Computed values

amorphous InGaZnO4, O atom (bonded to 3 In; 2.83 Å from the defect) at an O vacancy (charge 0; the missing O was bonded to 2 In and 1 Ga; nearest metals Ga at 1.7 Å, In at 1.9 Å, In at 2.7 Å, In at 3.5 Å and In at 3.6 Å) by r²SCAN (remark: such values missed their lab check; a learned potential made the glass) -> ¹⁷O quadrupolar coupling constant C_Q 5.25 MHz, EFG asymmetry parameter η 0.61